First-principles data

When Sb₃Te₄ in R3̄m, #166 (at 3 gigapascals) is calculated with r2SCAN+D3(BJ), the unit-cell parameter a is 4.373 Å, the cell parameter along the c axis is 37.90 Å, the crystal density is 6.950 g/cm^3, the average nearest-neighbor distance is 3.019 Å, the minimum first-shell coordination distance d_min of Te is 2.989 Å and the distance from tellurium to the furthest atom in its first coordination sphere is 3.138 Å.

We ran DFT (PBEsol) on AgCu₇ in P2/m, #10 and found that its unit-cell parameter a is 4.444 Å, its b-axis length is 2.603 Å, its cell parameter along the c axis is 8.514 Å, its crystal density is 9.488 g/cm^3, its average nearest-neighbor distance is 2.519 Å and its conventional unit cell angle β is 100.8 degrees.

When Hf₄ZrS₈Te₂ in C2/m, #12 (at 2 gigapascals) is calculated with r2SCAN+D3(BJ), the unit-cell parameter a is 22.08 Å, the b-axis length is 3.660 Å, the cell parameter along the c axis is 8.861 Å, the crystal density is 6.329 g/cm^3, the average nearest-neighbor distance is 2.549 Å and the minimum first-shell coordination distance d_min of Te is 2.842 Å.

When CuMn₂Co₃O₈ in R3̄m, #166 is calculated with PBE+U, the unit-cell parameter a is 5.841 Å and the cell parameter along the c axis is 14.58 Å.

When In₃AsS₃ in Cm, #8 (-0.75% (010) biaxial strain) is calculated with HSE06 hybrid DFT, the unit-cell parameter a is 13.71 Å, the b-axis length is 4.092 Å, the cell parameter along the c axis is 7.104 Å, the crystal density is 4.364 g/cm^3, the average nearest-neighbor distance is 2.465 Å and the minimum first-shell coordination distance d_min of As is 2.590 Å.

We ran r2SCAN meta-GGA on LaZnSi2 in P21/m (+0.75% uniaxial strain along [100]) and found that its unit-cell parameter a is 4.476 Å, its b-axis length is 4.273 Å, its cell parameter along the c axis is 8.685 Å, its crystal density is 5.389 g/cm^3, its average nearest-neighbor distance is 2.620 Å and its minimum first-shell coordination distance d_min of Zn is 2.417 Å.

We ran HSE06 hybrid DFT on K₄Au₂PBi in Amm2, #38 (+2% [100] uniaxial strain) and found that its unit-cell parameter a is 6.796 Å, its b-axis length is 10.36 Å, its cell parameter along the c axis is 7.534 Å, its crystal density is 4.950 g/cm^3, its average nearest-neighbor distance is 2.952 Å and its minimum first-shell coordination distance d_min of K is 3.423 Å.

When ZrSeTe in I2₁2₁2₁, #24 (+0.5% [010] uniaxial strain) is calculated with HSE06 hybrid DFT, the unit-cell parameter a is 6.362 Å, the b-axis length is 6.478 Å, the cell parameter along the c axis is 11.32 Å, the crystal density is 4.238 g/cm^3, the average nearest-neighbor distance is 2.603 Å and the minimum first-shell coordination distance d_min of Se is 2.530 Å.